DFT results

r2SCAN+rVV10 predicts that CsSrCl3 (cesium strontium chloride) (P4/mbm) has a ΔE_f of -2.69 eV per atom.

r²SCAN gives RbCaP3O9 (P-6c2) a ΔE_f of -2.63 eV per atom.

r2SCAN+rVV10 predicts that TlIn2Ga3I6 (C2/m) has a ΔE_f of -0.40 eV per atom.

r2SCAN+rVV10 predicts that C4H2CsN3O4 (P2_1/c) has a ΔE_f of -0.75 eV per atom.

r²SCAN predicts that Eu2SbH (P4/nmm) has a ΔE_f of -1.08 eV per atom.

r²SCAN gives Y3Mg3RhCuAl (P-6) a ΔE_f of -0.41 eV per atom.

r2SCAN+rVV10 gives CrV3Se8 (R-3m) a ΔE_f of -0.79 eV per atom.

r²SCAN gives ScZr4N4 (I4/m) a ΔE_f of -1.78 eV per atom.

r²SCAN predicts that Cu5Zn3 (P4/mmm) has a ΔE_f of -0.08 eV per atom.

r2SCAN+U gives Rb2InPuCl6 (P2_1/c) a ΔE_f of -2.08 eV per atom.

r2SCAN+rVV10 gives Tl3TmSe3 (P21/m) a ΔE_f of -1.09 eV per atom.

r2SCAN+rVV10 gives BaSn2Bi (Cmcm) a ΔE_f of -0.52 eV per atom.

r2SCAN+U gives Mg3Co2O7 (Cmc21) a ΔE_f of -1.92 eV per atom.

r2SCAN+rVV10 gives CsAg2CuS2 (C2/m) a ΔE_f of -0.53 eV per atom.

r²SCAN predicts that Zr2S3 (P21/m) has a ΔE_f of -1.81 eV per atom.

r²SCAN predicts that Yb2AlSbO6 (I4/m) has a ΔE_f of -2.70 eV per atom.